Computed values

* FeTi2P3O12 (space group R-3c), (01-12) facet, a half-occupied layer of O termination above a half-occupied layer of Fe, a half-occupied layer of O and 2 O: r²SCAN moment within spheres of topmost atoms (Fe) 3.18 μB, moment within spheres of topmost atoms (Ti) 0.01 μB
* MnGe(BO3)2 (space group R-3), (01-12) surface, ending in B over O: r²SCAN+U moment within spheres of topmost atoms (Mn) 4.21 μB
* CoMgP4O12 (space group C2/c), (100) facet, O (out of PO) termination above a half-occupied layer of Co, O, P (out of PO) and O: r²SCAN+U moment within spheres of topmost atoms (Co) 2.39 μB
* Fe2K4O5 (space group P21/c), (011) facet, O termination above K: r²SCAN+U moment within spheres of topmost atoms (Fe) 3.42 μB